Calculated properties

Compound & Symmetry & System & Theory & Remark & Surface formation energy [J/m²] \\
\hline
NdCo2Ga5 & Immm & (103) surface, no spin & r²SCAN & - & 1.26 \\
monoclinic Ba$_{2}$BiO$_{6}$Ta & - & (001) slab & r²SCAN & - & 0.73 \\
CaNi3Zn2 & Cmmm & (201) surface, no spin & r²SCAN & - & 1.47 \\
AuGa & Pnma & (100) slab & LDA & - & 1.13 \\
Fe$_{7}$Mn$_{2}$ & P$\bar{3}$m1 & (02$\bar{2}$3) slab & r²SCAN & - & 1.98 \\
Ta4NbRe3 & Pmmm & (111) surface & r²SCAN & - & 3.38 \\
Br$_{3}$KSr & R$\bar{3}$ & (0001) slab & r2SCAN+rVV10 & - & 0.18 \\
GaLa$_{3}$O$_{6}$ & Cmc2$_{1}$ & (131) slab & r²SCAN & - & 1.09 \\
HgMgP$_{4}$Sn$_{2}$ & I$\bar{4}$ & (101) slab & r2SCAN+rVV10 & may be polar & 0.88 \\
Fe13Co3 & P4/mmm & (112) surface & r²SCAN & - & 2.75 \\
O$_{23}$Pb$_{8}$Ti$_{8}$ & Pm & (010) slab & r2SCAN+U & - & 0.80 \\
Fe$_{7}$Ni$_{3}$ & C2/m & (20$\bar{1}$) slab & r²SCAN & - & 2.41 \\